Simulation summary

We ran PBEsol on Cr4N (Cmmm) (at 2.5 GPa) and found that its V/N is 10 Å³ per atom.
We ran GW (G₀W₀@r2SCAN) on CsAlTe₂ (No. 140) and found that its calculated VBM–CBM gap is 3.3 eV.
We ran SevenNet-l3i5 (machine-learned potential) on ordered Ta₀.₅Nb₁.₅Ni (No. 42) (in the TaW₃Ni₂ lattice) (remark: without LO-TO splitting) and found that its highest phonon wavenumber at q = 0 (without LO–TO splitting) is 392 1/cm.
When Au₂HPS₄ (No. 1) is calculated with r2SCAN, the ε(0) is 5.
We ran r2SCAN+D3(BJ) on γ-indium(II) selenide (-3% (0001) biaxial strain) and found that its lowest Γ-point phonon frequency excluding acoustic modes (imaginary reported as negative) is 40.08 1/cm, its mean phonon thermal conductivity κ_ph at a temperature of 300 K is 8.652 W m⁻¹ K⁻¹, its lattice thermal conductivity κ_⊥ (normal to c) at 300 K is 12.21 W m⁻¹ K⁻¹, its κ_L along the c axis at 300 K is 1.532 W m⁻¹ K⁻¹ and its orientation-averaged phonon thermal conductivity at 300 K for isotopically pure material is 8.839 W m⁻¹ K⁻¹. In the lab, unstrained InSe (γ, R3m) shows a thermal conductivity of 10.42 W/(m K) (in the basal plane) and a thermal conductivity of 1.74 W/(m K) (along c).
When V3S2 (I4/mmm) is calculated with r2SCAN+D3(BJ)-ATM, the V/N is 15 Å³ per atom.
When ordered BeS₀.₅Se₀.₅ (No. 122) (pressure: 8 GPa) is calculated with PBEsol+D3(BJ)-ATM, the orientationally averaged electronic relative permittivity ε_r,∞ is 5.905, the n_avg (long-wavelength limit, mean over directions) is 2.430 and the birefringence Δn (n_e − n_o) is 0.001.
When TaCuNi (No. 194) (in the TaIrNi lattice) is calculated with PBEsol, the magnetic moment per atom is 0.0 Bohr magnetons per atom.